Crystal; Space group; System; Theory; Remark; Result
γ-Ti3O5; C2/c; -; TM; -; density of states within about 0.4 eV of the Fermi level 0.692 states/eV per atom
C15 PuIr2; -; Y(Pu) defect, substitution level 1/8; HSE06; -; "density of states within about 0.4 eV of the Fermi level 0.570 states/eV per atom; spin polarisation near the Fermi level 27.66 %; net spin moment of the cell 34.75 μB; largest spin moment on one atom 4.849 μB"
Ti3VAl2N2 (11-20); P3m1; 5.9 Å slab; r2SCAN; -; theoretical band gap 0.0 eV
Ti6Ni7Al16; Fm-3m; Sn(Al) defect (12-fold site), substitution level 1/16; r2SCAN; -; "lattice constant a 11.81 Å; mean distance from the doped site to its 12 nearest neighbours 2.754 Å; change in volume per atom 1.867 %"
Ga8Te2Se5S; P1; Cl substituting for Te (site 2 of 2), 1 in 4; LDA; doubtful: it includes the strain energy of another functional's geometry; substitution energy -0.5 eV
Mg2Cd4S2Te3Se; C2; -; PET-OMat-S (machine-learned potential); -; energy of formation -0.6 eV per atom
ordered In0.5GaAl0.5Se3 (001); C2/c; 6.5 Å slab; PBEsol; -; surface energy 0.2 J/m²
CuMn5S8; F-43m; neutral Cu(i) defect, 28-atom host supercell; PBEsol; -; largest shift of a host atom 2.209 Å
ordered In0.25Ga0.75P0.25Sb0.75 (010); P1; 6.4 Å slab; HSE06; -; electron affinity 4.5 eV
ordered Cd0.75Hg0.25Se0.75S0.25; Amm2; -; vdW-DF3-opt1; doubtful: it includes the strain energy of another functional's geometry; energy of formation -0.5 eV per atom
IrWO4; I4_1md; -; vdW-DF-cx; doubtful: it includes the strain energy of another functional's geometry; energy of mixing from IrO2 and WO2 in the P42/mnm structure 29.67 meV/atom
Ba3ScAlBi4; Cm; -; SevenNet-l3i5 (machine-learned potential); -; "transverse speed of sound in a polycrystal 1.172 km/s; elastic Debye temperature 117.1 K"
ScNi5Al4 (110); P4/mmm; 6.1 Å slab; r2SCAN; -; surface energy 1.6 J/m²
Ti2N2S (010); Cmc2_1; 8.9 Å slab; HSE06; -; electron affinity 3.8 eV
HgSe; Pnma; nanosheet, 1-layer-thick film; r2SCAN+rVV10; -; electron affinity 4.0 eV
TiSe (110); Pnma; 7.5 Å slab; r2SCAN; -; surface energy 1.2 J/m²
Mg5In6Al; Immm; -; BEEF-vdW; doubtful: it includes the strain energy of another functional's geometry; energy of formation 0.0 eV per atom
InAl2As3; P3m1; neutral V(As) defect (site 3 of 6), 36-atom host supercell, chemical potentials taken from the elemental phases; PBEsol; doubtful; defect formation energy 3.8 eV
ZrFe2Zn20; Fd-3m; -; SevenNet-0 (machine-learned potential); -; bulk modulus 99 GPa
NiCu; R-3m; neutral V(Cu) defect, 36-atom supercell, Ni-rich conditions; PET-OMat-S (machine-learned potential); -; defect formation energy 1.2 eV
Sr2CaAu; Pnma; -; HSE12s; -; theoretical band gap 0.0 eV
InVO4-I; -; Pb(In) defect (site 1 of 2), substitution level 1/4; HSE06; -; "lattice constant a 10.29 Å; lattice constant b 9.667 Å; lattice constant c 7.077 Å; mean distance from the doped site to its 6 nearest neighbours 2.299 Å; change in volume per atom 3.377 %"
B1 InAs; -; Te(As) defect, substitution level 1/16; PBEsol; doubtful; density of states within about 0.4 eV of the Fermi level 0.545 states/eV per atom
La2IrSn8; Cmmm; Bi(Sn) defect (site 2 of 3), substitution level 1/24; r2SCAN; -; density of states within about 0.4 eV of the Fermi level 0.425 states/eV per atom
Ti2VO5; C2/c; Pb(Ti) defect, substitution level 1/8; PBEsol; doubtful: it relaxed to a cell whose proportions differ from the given one's by over 8%; "net spin moment of the cell 10 μB; largest spin moment on one atom 1.616 μB"
ordered Mg0.25Hg0.75S; P-43m; -; HSE06; -; "theoretical widest gap near the Fermi level 1.385 eV; theoretical gap between filled and empty levels 1.385 eV"
Ga2S2Te; I4_1md; Co(Ga) defect, substitution level 1/16; PET-OMat-S (machine-learned potential); -; substitution energy 1.8 eV
HfPt3Pd4 (010); Immm; 6.0 Å slab; TM; -; work function 4.9 eV
CoPSe; Pca21; -; HSE06; -; mean electron mass 1.53 electron masses
Ti3N; R-3c; (10-10) surface, 5.9 Å film; HSE06; -; work function 3.2 eV
LaScNi4; F-43m; Hf(Sc) defect, substitution level 1/4; MACE-MPA-0 (machine-learned potential); -; substitution energy 0.4 eV
ordered Zr0.5Ti0.5Te2; C2/m; nanosheet, 1-layer-thick film; r2SCAN+D3(BJ); -; "mean distance to the nearest neighbour 2.814 Å; height between the outermost atoms 3.620 Å; lattice constant a 3.892 Å; lattice constant b 13.43 Å"